First-principles data

At the r²SCAN+rVV10 on r²SCAN geometries level, one impact of a neutral 25 eV Xe atom on initially bare Si(100), with buckled dimers (p(2×2)), after adding 13.5 F per nm² (incident along the normal, on a line that passes 0.72 Å from F 1.0 Å above the top and 1.81 Å from Si 0.2 Å below the top, slab at 0 K, at the moment of the greatest force on the projectile) (remark: not checked against measurements; one trajectory, not a mean) shows a system potential energy measured from that of the unperturbed target and the free projectile of 5.12 eV.